1. Pt/Ru(10$\bar{1}$0) (single adatom): DFT (PBEsol) d$_{TS}$(ad–Ru), shortest, lowest-barrier hop 2.39 Å, vertical distance above the clean surface's outermost atom at the saddle of the minimum-barrier hop 1.55 Å, Bader charge at the saddle point for the most favorable hop -0.40 e, absolute Hirshfeld spin moment of the adatom at the saddle point of the easiest hop 0.00 Bohr magnetons
2. single Re atom adsorbed on clean RuAl(110): rev-vdW-DF2 nearest Ru neighbor distance at the minimum-energy binding site 2.28 Å, height above the topmost atom of the clean surface at the most stable adsorption site 1.60 Å, QTAIM (Bader) charge at the minimum-energy site -0.57 e, unsigned Hirshfeld spin moment of the adatom in its ground-state adsorption site 0.00 Bohr magnetons